Calculated properties

β-Si3N4 (P63/m), Mg on Si's site next to a vacancy of N, charge 0, spin 1/2, on the N site with 3 Si at a mean 1.73 Å, about Cs symmetry, nucleus: Si with 4 N at 1.72 to 1.76 Å, 4.75 Å from the atom with the most spin, mean of 2 alike by DD-PBE0 on HSE06 geometries (remark: this charge is never the stable one; the isotropic part lacks core polarization) → isotropic hyperfine constant a(²⁹Si) -6.71 MHz, A_dip(²⁹Si) (A∥ = A_iso + 2A_dip) -0.44 MHz
Si, Vac_{Si}–In_{Si} complex, charge 0, spin 1/2, about C2h symmetry, nucleus: Si with 4 Si at 2.35 to 2.36 Å, 3.91 Å from the atom with the most spin, mean of 4 alike by r²SCAN on HSE06 geometries (remark: sensitive to the k-mesh; the isotropic part lacks core polarization) → isotropic hyperfine constant a(²⁹Si) -11.2 MHz, A_dip(²⁹Si) (A∥ = A_iso + 2A_dip) -2.82 MHz
alpha-quartz SiO2 (P3_221), H_{i}, charge 0, spin 1/2, about C2 symmetry, nucleus: Si with 4 O at 1.61 Å, 3.62 Å from the atom with the most spin, mean of 2 alike by DD-PBE0 on HSE06 geometries (remark: this charge is never the stable one; the isotropic part lacks core polarization) → isotropic hyperfine constant a(²⁹Si) -2.39 MHz, A_dip(²⁹Si) (A∥ = A_iso + 2A_dip) -0.42 MHz
4H-SiC, Ti_{i}, 4H polytype, charge +3, spin 1/2, about Cs symmetry, nucleus: Si with 4 C at 1.77 to 2.04 Å and 1 Ti at 2.31 Å, 2.31 Å from the atom with the most spin, mean of 2 alike by DD-PBE0 on HSE06 geometries (remark: the isotropic part lacks core polarization) → isotropic hyperfine constant a(²⁹Si) 8.12 MHz, A_dip(²⁹Si) (A∥ = A_iso + 2A_dip) -1.25 MHz